First-principles data

Calculations on HfZrSr2O6 (No. 25) with MACE-MPA-0 (machine-learned potential) yield a lowest optical phonon frequency at Γ (imaginary shown as negative) of 44.64 cm-1.